Simulation summary

Formula; Symmetry; Theory; Result
C12H14N4O2; P2_1/c; r2SCAN+rVV10 shifted to the HSE06 gap; "static index of refraction (electronic only) 1.77; high-frequency relative permittivity 3.13; refractive index at a wavelength of 589 nm 1.82; long-wavelength birefringence 0.179; double refraction for 589 nm light 0.220; Abbe number 20"
Fe5Cr(PO4)6; R3; r2SCAN+U shifted to the HSE06 gap; "static index of refraction (electronic only) 1.86; high-frequency relative permittivity 3.45; refractive index at a wavelength of 589 nm 1.95; long-wavelength birefringence 0.056; double refraction for 589 nm light 0.093; direct absorption onset at α = 1 μm⁻¹ 2.51 eV"
C12H21F2NO3S; P21; r2SCAN+rVV10 shifted to the HSE06 gap; "static index of refraction (electronic only) 1.58; high-frequency relative permittivity 2.51; refractive index at a wavelength of 589 nm 1.60; long-wavelength birefringence 0.051; double refraction for 589 nm light 0.057; Abbe number 54"
Ca2CrRuO6; C2/m; r2SCAN+U shifted to the HSE06 gap; "static index of refraction (electronic only) 2.61; high-frequency relative permittivity 6.80; refractive index at a wavelength of 589 nm 3.29; long-wavelength birefringence 0.035; double refraction for 589 nm light 0.117; direct absorption onset at α = 1 μm⁻¹ 2.07 eV"
Cs2K3OsO6; C2/m; r2SCAN shifted to the HSE06 gap; "static index of refraction (electronic only) 2.15; high-frequency relative permittivity 4.64; refractive index at a wavelength of 589 nm 1.98; long-wavelength birefringence 0.275; double refraction for 589 nm light 0.500; direct absorption onset at α = 1 μm⁻¹ 1.46 eV"
NaZnUN3; P21/m; r2SCAN shifted to the HSE06 gap; "static index of refraction (electronic only) 2.58; high-frequency relative permittivity 6.66; refractive index at a wavelength of 589 nm 2.81; long-wavelength birefringence 0.541; double refraction for 589 nm light 0.710; direct absorption onset at α = 1 μm⁻¹ 2.61 eV"
Li6OsO6; R-3; r2SCAN shifted to the HSE06 gap; "static index of refraction (electronic only) 2.47; high-frequency relative permittivity 6.09; long-wavelength birefringence 0.647; double refraction for 589 nm light 2.262; direct absorption onset at α = 1 μm⁻¹ 1.47 eV; computed absorption onset relative to the band gap 0.02 eV"
TiICl3; P2_1/m; r2SCAN+rVV10 shifted to the HSE06 gap; "static index of refraction (electronic only) 1.96; high-frequency relative permittivity 3.84; refractive index at a wavelength of 589 nm 2.08; long-wavelength birefringence 0.224; double refraction for 589 nm light 0.344; Abbe number 8.5"